Crystal; Symmetry; Case; Method; Remark; Result; lab value
GeSb2SeTe3; R3m; 2D sheet, 2L; vdW-DF-cx; -; calculated energy gap 0.00 eV; -
(110)-oriented LiBi surface; P4/mmm; slab thickness = 9.4 Å; optB86b-vdW; -; work function Φ 3.90 eV; -
ordered Sn0.75Si0.25O2; C2/m; neutral Sn vacancy (site 2 of 2), cell size N_atoms = 36; GGA-PBE; -; "average nearest-neighbor outward relaxation at the defect site 0.119 angstrom; maximum host-atom displacement 0.235 angstrom"; -
WMoC2S2; Cm; -; GGA-PBE; -; density of states N(E) averaged over approximately EF ± 0.2 eV 0.355 states/eV per atom; -
Sr2HfZrO6; P4/mbm; -; GGA-PBEsol; -; V/N 13.6 A^3/atom; -
TaSe2; P63/mmc; -; PBE+D3(BJ); -; formation energy per atom -0.81 eV per atom; -
Si8C5Ge3; P-4; As substituting for Ge (site 1 of 2), 1 in 6; r²SCAN; doubtful: it includes the strain energy of another functional's geometry; substitution energy -0.09 eV; -
Nb2WMoS8; Pmm2; Sb-for-Nb substitution (site 1 of 2), substituted fraction x = 1/8; r2SCAN+D3(BJ); -; density of states N(E) averaged over approximately EF ± 0.4 eV 0.343 states/eV per atom; -
ordered InTe0.5S0.5; Pmn21; -; SevenNet-0 (machine-learned potential); -; "VRH shear modulus G 11.23 GPa; modulus of elasticity (Hill average) 29.80 GPa; Poisson's ratio νH in the Hill approximation 0.327; polycrystalline longitudinal sound velocity 2.786 km/s; transverse acoustic velocity vT in polycrystalline form 1.411 km/s; elastic-constant Debye temperature TD 153.9 K"; -
Al2InAs3; Cmc21; -; DFT-LDA; doubtful: it includes the strain energy of another functional's geometry; formation energy per atom -0.38 eV per atom; -
Ga2Al5PAs6; Cm; -; GGA-PBEsol; doubtful: it includes the strain energy of another functional's geometry; formation energy per atom -0.41 eV per atom; -
SnBr2; Pnma; neutral Sn vacancy, 24-atom cell; r²SCAN; doubtful; calculated widest band gap in the vicinity of the Fermi level 1.298 eV; undoped SnBr2 (Pnma): band gap 3.4 eV
MgY2Ge2; P4/mbm; neutral Y vacancy, cell size N_atoms = 30; GGA-PBE; -; density of states N(E) averaged over approximately EF ± 0.4 eV 0.407 states/eV per atom; -
TaMo; Cmmm; -; PET-OMat-S (machine-learned potential); -; formation energy per atom -0.09 eV per atom; -
W2MoSi6; C222; neutral Si-on-W antisite, 36-atom cell, from the pure elements; SevenNet-l3i5 (machine-learned potential); -; defect formation enthalpy ΔHf 3.23 eV; -
(11-20)-oriented ordered Ga0.5Al0.5N surface; P3m1; slab thickness = 9.4 Å; GGA-PBEsol; -; electron affinity 3.54 eV; -